Calculated properties

| Compound | Space group | Functional | V/N [Å³/atom] |
|---|---|---|---|
| Ti2Se3 | R-3c, rhombohedral | HSE06 | 21 |